Simulation summary

We ran LAK on r²SCAN geometries on a Ga atom (bonded to 6 O; 2.57 Å from the defect) at interstitial H (charge -1; as a hydroxyl; nearest metals Ga at 2.5 Å, Ga at 2.6 Å, In at 2.9 Å, In at 3.1 Å and Ga at 3.3 Å) in amorphous In-Ga-O with In:Ga = 1:2 (remark: such values missed their lab check; a learned potential made the glass; it may ionize in a larger cell; metals trap two of the electrons, and in HSE06 such forms are almost never as stable as charge +1) and found that its quadrupole coupling C_Q of ⁷¹Ga is -12.0 MHz.
We ran DFT-r2SCAN on a Ga atom (neighbours O at 1.82, 1.84 and 1.95 Å; H at 1.55 Å; nearest metal Ga at 3.12 Å; 1.55 Å from the defect) at an O vacancy holding one H (charge +1; as H on metal; the missing O was bonded to 3 Ga; nearest metals Ga at 1.8 Å, Ga at 2.1 Å, Ga at 2.9 Å, Ga at 3.1 Å and Ga at 3.7 Å) in amorphous Ga-Zn-O with Ga:Zn = 5:1 (remark: such values missed their lab check; a learned potential made the glass; includes a lasting rearrangement of the glass) and found that its quadrupole coupling C_Q of ⁷¹Ga is -31.6 MHz and its field-gradient asymmetry η is 0.79.
When a Ga atom (bonded to 4 O; to 5 O without the defect; 2.45 Å from the defect) at an O vacancy holding one H (charge -1; as H on metal; the missing O was bonded to 2 In and 2 Ga; nearest metals Ga at 1.8 Å, In at 2.4 Å, Ga at 2.5 Å, In at 3.1 Å and In at 3.3 Å) in amorphous In-Ga-Zn oxide (In:Ga:Zn = 2:3:1) is calculated with LAK on r²SCAN geometries (remark: such values missed their lab check; a learned potential made the glass; it may ionize in a larger cell; metals trap two of the electrons, and in HSE06 such forms are almost never as stable as charge +1), the quadrupole coupling C_Q of ⁷¹Ga is -10.5 MHz.
When a Ga atom (bonded to 4 O; 2.86 Å from the defect) at interstitial H (charge -1; as H on metal; nearest metals Zn at 1.6 Å, Zn at 1.8 Å, Ga at 2.9 Å, Zn at 3.2 Å and Zn at 3.3 Å) in amorphous Ga-Zn-O with Ga:Zn = 1:1 is calculated with DFT-r2SCAN (remark: such values missed their lab check; a learned potential made the glass; usually not the lowest form at this charge; the sign means little, as η is near 1), the quadrupole coupling C_Q of ⁷¹Ga is -10.5 MHz and the field-gradient asymmetry η is 0.93.
When a Ga atom (bonded to 4 O; 3.67 Å from the defect) at an O vacancy holding one H (charge -1; as H on metal; the missing O was bonded to 2 In and 1 Ga; nearest metals Ga at 1.9 Å, In at 2.3 Å, In at 2.5 Å, In at 3.6 Å and Ga at 3.7 Å) in amorphous In-Ga-O with In:Ga = 1:1 is calculated with DFT-r2SCAN (remark: such values missed their lab check; a learned potential made the glass; it may ionize in a larger cell; metals trap two of the electrons, and in HSE06 such forms are almost never as stable as charge +1), the quadrupole coupling C_Q of ⁷¹Ga is 18.0 MHz and the field-gradient asymmetry η is 0.74.
We ran LAK on r²SCAN geometries on a Ga atom (bonded to 5 O; 3.92 Å from the defect) at interstitial H (charge -1; as H on metal; nearest metals In at 1.8 Å, In at 2.0 Å, Ga at 3.2 Å, Zn at 3.3 Å and Ga at 3.5 Å) in amorphous In-Ga-Zn-O (In:Ga:Zn = 3:1:1) (remark: such values missed their lab check; a learned potential made the glass; usually not the lowest form at this charge) and found that its quadrupole coupling C_Q of ⁷¹Ga is -21.0 MHz.
We ran DFT-r2SCAN on a Ga atom (neighbours O at 1.87, 1.91, 1.98 and 2.00 Å; H at 1.68 Å; nearest metal Ga at 2.88 Å; 1.68 Å from the defect) at an O vacancy holding one H (charge +1; as H on metal; the missing O was bonded to 2 Ga and 1 Zn; nearest metals Ga at 1.7 Å, Zn at 1.8 Å, Ga at 3.0 Å, Zn at 3.3 Å and Ga at 3.5 Å) in amorphous Ga-Zn oxide (Ga:Zn = 2:1) (remark: such values missed their lab check; a learned potential made the glass) and found that its quadrupole coupling C_Q of ⁷¹Ga is -8.4 MHz and its field-gradient asymmetry η is 0.72.
We ran HSE06 on r²SCAN geometries on a Ga atom (bonded to 4 O at 1.85 to 1.88 Å) in amorphous In-Ga-Zn oxide (In:Ga:Zn = 3:2:1) (defect-free, quenched sample 6) (remark: such values missed their lab check; a learned potential made the glass) and found that its quadrupole coupling C_Q of ⁷¹Ga is 11.4 MHz.
We ran HSE06 on r²SCAN geometries on a Ga atom (bonded to 4 O at 1.82 to 1.86 Å) (the 3rd highest in coupling of 3 such) in amorphous In-Ga-Zn oxide (In:Ga:Zn = 1:4:1) (defect-free, quenched sample 5) (remark: such values missed their lab check; a learned potential made the glass) and found that its quadrupole coupling C_Q of ⁷¹Ga is 11.6 MHz.
We ran HSE06 on r²SCAN geometries on a Ga atom (bonded to 4 O at 1.83 to 1.87 Å) in amorphous In-Ga-Zn oxide (In:Ga:Zn = 1:2:1) (defect-free, quenched sample 8) (remark: such values missed their lab check; a learned potential made the glass) and found that its quadrupole coupling C_Q of ⁷¹Ga is 12.6 MHz.
When a Ga atom (bonded to 4 O at 1.84 to 1.90 Å) in amorphous In-Ga-Zn-O (In:Ga:Zn = 2:1:2) (no defects, quench #5) is calculated with DFT-r2SCAN (remark: such values missed their lab check; a learned potential made the glass), the quadrupole coupling C_Q of ⁷¹Ga is 23.3 MHz and the field-gradient asymmetry η is 0.40.
We ran DFT-r2SCAN on a Ga atom (bonded to 4 O; 2.66 Å from the defect) at an O vacancy holding one H (charge +1; as H on metal; the missing O was bonded to 4 Ga; nearest metals Ga at 1.9 Å, Ga at 2.1 Å, Ga at 2.5 Å, Ga at 2.7 Å and Ga at 3.0 Å) in amorphous In-Ga-O with In:Ga = 1:5 (remark: such values missed their lab check; a learned potential made the glass; the structure isn't a minimum in HSE06; includes a lasting rearrangement of the glass) and found that its quadrupole coupling C_Q of ⁷¹Ga is -12.9 MHz and its field-gradient asymmetry η is 0.73.
When a Ga atom (bonded to 4 O at 1.84 to 1.91 Å) in amorphous In-Ga-Zn oxide (In:Ga:Zn = 2:1:3) (defect-free, quenched sample 3) is calculated with DFT-r2SCAN (remark: such values missed their lab check; a learned potential made the glass), the quadrupole coupling C_Q of ⁷¹Ga is 13.5 MHz and the field-gradient asymmetry η is 0.61.
We ran LAK on r²SCAN geometries on a Ga atom (bonded to 5 O; 2.93 Å from the defect) at interstitial H (charge -1; as H on metal; nearest metals Ga at 1.6 Å, Ga at 1.8 Å, Ga at 2.8 Å, Ga at 2.9 Å and Ga at 3.0 Å) in amorphous Ga₂O₃ (remark: such values missed their lab check; a learned potential made the glass; usually not the lowest form at this charge) and found that its quadrupole coupling C_Q of ⁷¹Ga is 28.6 MHz.
When a Ga atom (bonded to 4 O; 3.90 Å from the defect) at an O vacancy holding two H (charge +2; as one H on metal and a hydroxyl; the missing O was bonded to 1 Ga and 3 Zn; nearest metals Zn at 1.8 Å, Zn at 1.9 Å, Ga at 2.2 Å, Zn at 2.9 Å and Ga at 3.3 Å) in amorphous In-Ga-Zn-O (In:Ga:Zn = 1:3:2) is calculated with HSE06 on r²SCAN geometries (remark: such values missed their lab check; a learned potential made the glass), the quadrupole coupling C_Q of ⁷¹Ga is 13.4 MHz.
We ran DFT-r2SCAN on a Ga atom (bonded to 4 O at 1.82 to 1.89 Å) in amorphous In-Ga-O with In:Ga = 3:1 (no defects, quench #8) (remark: such values missed their lab check; a learned potential made the glass) and found that its quadrupole coupling C_Q of ⁷¹Ga is -21.0 MHz and its field-gradient asymmetry η is 0.71.
When a Ga atom (with a share of the trapped electrons; neighbours O at 1.87, 1.88 and 1.93 Å; nearest metal Zn at 2.46 Å; 1.42 Å from the defect) at an O vacancy (charge 0; the missing O was bonded to 1 In, 1 Ga and 1 Zn; nearest metals Ga at 1.4 Å, Zn at 1.6 Å, In at 2.1 Å, Zn at 3.3 Å and Zn at 3.4 Å) in amorphous In-Ga-Zn-O (In:Ga:Zn = 5:1:3) is calculated with HSE06 on r²SCAN geometries (remark: such values missed their lab check; a learned potential made the glass), the quadrupole coupling C_Q of ⁷¹Ga is 16.7 MHz and the field-gradient asymmetry η is 0.74.
When a Ga atom (bonded to 5 O; 3.70 Å from the defect) at an O vacancy (charge 0; the missing O was bonded to 3 In and 1 Zn; nearest metals In at 2.0 Å, Zn at 2.4 Å, In at 2.5 Å, In at 2.5 Å and In at 3.0 Å) in amorphous In-Ga-Zn-O (In:Ga:Zn = 1:3:6) is calculated with HSE06 on r²SCAN geometries (remark: such values missed their lab check; a learned potential made the glass; it may ionize in a larger cell), the quadrupole coupling C_Q of ⁷¹Ga is -26.4 MHz.
When a Ga atom (bonded to 5 O at 1.83 to 2.08 Å) in amorphous In-Ga-Zn-O (In:Ga:Zn = 4:1:1) (no defects, quench #5) is calculated with HSE06 on r²SCAN geometries (remark: such values missed their lab check; a learned potential made the glass), the quadrupole coupling C_Q of ⁷¹Ga is 15.8 MHz.
We ran DFT-r2SCAN on a Ga atom (with a share of the trapped electrons; neighbours O at 1.92, 2.01 and 2.02 Å; nearest metal Zn at 2.70 Å; 1.53 Å from the defect) at an O vacancy holding one H (charge -1; as H on metal; the missing O was bonded to 1 Ga and 2 Zn; nearest metals Ga at 1.5 Å, Zn at 1.5 Å, Zn at 1.9 Å, Zn at 3.1 Å and Zn at 3.2 Å) in amorphous Ga-Zn-O with Ga:Zn = 1:5 (remark: such values missed their lab check; a learned potential made the glass; it may ionize in a larger cell; metals trap two of the electrons, and in HSE06 such forms are almost never as stable as charge +1) and found that its quadrupole coupling C_Q of ⁷¹Ga is -27.0 MHz and its field-gradient asymmetry η is 0.24.
When a Ga atom (bonded to 4 O; 3.78 Å from the defect) at interstitial H (charge -1; as H on metal; nearest metals Zn at 1.6 Å, Ga at 1.7 Å, Zn at 3.0 Å, Ga at 3.2 Å and In at 3.3 Å) in melt-quenched amorphous InGaZnO₄ (quench rate 3 K/ps) is calculated with HSE06 on r²SCAN geometries (remark: such values missed their lab check; a learned potential made the glass; usually not the lowest form at this charge), the quadrupole coupling C_Q of ⁷¹Ga is -13.4 MHz.
When a Ga atom (bonded to 4 O at 1.82 to 1.86 Å) (the higher in coupling of 2 such) in amorphous Ga-Zn oxide (Ga:Zn = 1:2) (defect-free, quenched sample 3) is calculated with HSE06 on r²SCAN geometries (remark: such values missed their lab check; a learned potential made the glass), the quadrupole coupling C_Q of ⁷¹Ga is 11.3 MHz.
We ran DFT-r2SCAN on a Ga atom (bonded to 5 O at 1.82 to 2.31 Å) in amorphous In-Ga-Zn-O (In:Ga:Zn = 2:1:1) (no defects, quench #8) (remark: such values missed their lab check; a learned potential made the glass) and found that its quadrupole coupling C_Q of ⁷¹Ga is -21.6 MHz and its field-gradient asymmetry η is 0.45.
We ran DFT-r2SCAN on a Ga atom (bonded to 5 O; 3.60 Å from the defect) at an O vacancy holding two H (charge +2; as one H on metal and a hydroxyl; the missing O was bonded to 2 In and 2 Ga; nearest metals Ga at 1.8 Å, Ga at 1.9 Å, In at 2.7 Å, In at 3.2 Å and Ga at 3.5 Å) in amorphous In-Ga oxide (In:Ga = 2:1) (remark: such values missed their lab check; a learned potential made the glass; includes a lasting rearrangement of the glass) and found that its quadrupole coupling C_Q of ⁷¹Ga is -19.5 MHz and its field-gradient asymmetry η is 0.81.